DFT results

ZrTaC (No. 160) was studied in PBE (remark: doubtful: it includes the strain energy of another functional's geometry), where its formation energy per atom equals -0.57 eV/atom.

Within PET-OMAD-S (machine-learned potential), AuZnH2 (No. 123) (remark: doubtful: it relaxed to a cell whose proportions differ from the given one's by over 8%) is found to have a formation energy per atom of 0.54 eV/atom.

SnWO5 (No. 6) was studied in r2SCAN (remark: doubtful: it includes the strain energy of another functional's geometry), where its formation energy per atom equals -1.95 eV/atom.

Ag5CdSn2 (No. 25) was studied in r2SCAN, where its formation energy per atom equals 0.03 eV/atom.

KSnF3 (No. 221) was studied in SevenNet-l3i5 (machine-learned potential), where its formation energy per atom equals -2.47 eV/atom.

Within revTPSS, L12 Ni3Ge (No. 221) (remark: doubtful: it includes the strain energy of another functional's geometry) is found to have a formation energy per atom of -0.37 eV/atom. In experiments on Ni3Ge (Pm-3m), the formation enthalpy is -117 kJ/mol.

Within LDA, CSi2 (No. 8) is found to have a formation energy per atom of 0.24 eV/atom.

Pb2Bi2Te5 (No. 8) was studied in PBE (remark: doubtful: it includes the strain energy of another functional's geometry), where its formation energy per atom equals -0.24 eV/atom. In the lab, Pb2Bi2Te5 (P-3m1) shows a formation enthalpy of -225 kJ/mol.